Computed values

Cd3Hg2Se5 in Cm, Mg substituting for Cd (site 2 of 2), 1 in 9 by DFT-PBEsol -> energy of substitution -1.23 eV
Y3AgIn5 in P31m, neutral In vacancy (12-fold site), 27-atom cell, from the pure elements by DFT-r2SCAN -> defect formation enthalpy ΔH_f 1.25 eV
TiCu2Li2S4 in I-42m, (001) facet, film thickness 16.8 Å by HISS -> calculated bandgap 3.10 eV
KCaCl3 in Cmcm, neutral Cu interstitial, 30-atom cell by DFT-HSE06 -> calculated largest spacing between adjacent energy levels near the Fermi level 5.294 eV, calculated E_LUMO − E_HOMO 0.000 eV
Cu3CoSc4 in P4/mmm by SevenNet-l3i5 (machine-learned potential) -> polycrystalline shear modulus in the Voigt-Reuss-Hill approximation 31.19 GPa, Young's modulus E in the Hill approximation 85.10 GPa, elastic stiffness constant C11 158.6 GPa, elastic stiffness constant C12 75.83 GPa, elastic stiffness constant C13 80.82 GPa, elastic stiffness constant C33 148.2 GPa
Zn2Mg2CsAs3 in P-4m2, neutral Mg vacancy (V_{Mg}), cell size N_atoms = 32 by DFT-r2SCAN -> average outward relaxation of the first-neighbor shell around the defect -0.065 Å, maximum displacement of a host atom from its unrelaxed position 0.166 Å
Ni2HfSi2 in I4/mmm, Hf-site Ca (Ca_{Hf}), 1/5 substitution by DFT-HSE06 -> near-Fermi-level density of states (DOS, window half-width ≈ 0.4 eV) 0.380 states/eV per atom
Rh3Ti2 in I4/mmm, (001) facet, film thickness 22.4 Å by HSE12 -> calculated bandgap 0.00 eV
Hf5CN4 in C2/m by DFT-PBEsol -> calculated bandgap 0.00 eV
TaBa2S2Se2 in I4/mmm, neutral Se vacancy (V_{Se}), 35-atom supercell, elemental reference states by DFT-PBEsol -> defect formation enthalpy ΔH_f 2.93 eV
Nb2PdS4Se2 in C2/m, Pd-site Al (Al_{Pd}), 1/5 substitution by r²SCAN+D3(BJ) -> near-Fermi-level density of states (DOS, window half-width ≈ 0.4 eV) 0.154 states/eV per atom
ScSiTe3 in P-31m, ultrathin sheet, 2-layer slab by HSE06+D3 -> electron affinity χ 4.54 eV
InNi5P in P4/mmm, neutral In vacancy (V_{In}), cell size N_atoms = 28 by PBEsol+DMFT -> largest long-lived d-shell local moment in the paramagnetic state 0.194 μB, largest instantaneous d-shell magnetic moment 1.002 μB
ScMnRuSi2 in I-4m2, neutral Si-on-Sc antisite, 25-atom cell, from the pure elements by MACE-MPA-0 (machine-learned potential) -> defect formation enthalpy ΔH_f 3.30 eV
VMo2TaS8 in Pmm2, Cr substituting for Mo (site 2 of 2), 1 in 4 by rVV10 -> energy of substitution 0.72 eV
Hg3Se2Te in Cc by Stillinger-Weber (force field) -> bulk modulus B_0 48 GPa